Calculations on substitutional chlorine on the sulfur site (Cl(S)) in chalcopyrite silver aluminum sulfide [I-42d] with r²SCAN with HSE06 band edges yield a number of unpaired electrons in the +1 charge state of 0.00, a number of unpaired electrons in the 0 charge state of 1 and a number of unpaired electrons in the -1 charge state of 0.00.
With r²SCAN with HSE06 band edges, we obtain for a vacancy on the indium sublattice (V(In)) in ordered In0.25Al0.75As [P-43m] (remark: further charges may be stable) a number of unpaired electrons in the +1 charge state of 0.00 and a number of unpaired electrons in the 0 charge state of 3.
Calculations on a boron antisite on the nitrogen site (B(N)) in B1 F1 N2 Sr2 [Pnma] (Wyckoff 4c, x = 0.32, y = 0.25, z = 0.73) with r²SCAN with HSE06 band edges yield a number of unpaired electrons in the +2 charge state of 0.00, a number of unpaired electrons in the +1 charge state of 1, a number of unpaired electrons in the 0 charge state of 2, a number of unpaired electrons in the -1 charge state of 1 and a number of unpaired electrons in the -2 charge state of 0.00.
Calculations on substitutional antimony on the tellurium site (Sb(Te)) in Cs2 Te3 [Cmc21] (crystallographic site 4a located at 0, 0.28, 0.65) with r²SCAN+rVV10 with HSE06 band edges yield a number of unpaired electrons in the +1 charge state of 0.00, a number of unpaired electrons in the 0 charge state of 1 and a number of unpaired electrons in the -1 charge state of 0.00.
With r²SCAN with HSE06 band edges, we obtain for a native oxygen interstitial (O(i)) in In2 O5 Ra2 [Ima2] (remark: further charges may be stable) a number of unpaired electrons in the -1 charge state of 1 and a number of unpaired electrons in the -2 charge state of 0.00.
Calculations on Mg on Sc's site in YScO3 [P63cm] with r²SCAN with HSE06 band edges yield a number of unpaired electrons in the +1 charge state of 0.00, a number of unpaired electrons in the 0 charge state of 1 and a number of unpaired electrons in the -1 charge state of 0.00.
With r²SCAN with HSE06 band edges, we obtain for substitutional silicon on the aluminum site (Si(Al)) in Al2 B2 Ba1 O7 [R32] a number of unpaired electrons in the +1 charge state of 0.00, a number of unpaired electrons in the 0 charge state of 1 and a number of unpaired electrons in the -1 charge state of 0.00.
With r²SCAN+rVV10 with HSE06 band edges, we obtain for substitutional tin on the phosphorus site (Sn(P)) in zincblende indium phosphide a number of unpaired electrons in the 0 charge state of 1 and a number of unpaired electrons in the -1 charge state of 0.00.